We ran r2SCAN+rVV10 on rutile TiO2 with 2 Y for Ti and 1 O vacancy in 8 formula units (lowest arrangement found, stress-free, space group Imm2) (remark: not checked against measurements) and found that its Y effective coordination number is 5.9, its largest yttrium shift from the ideal position is 0.16 Å and its largest oxygen shift from the ideal position is 0.26 Å.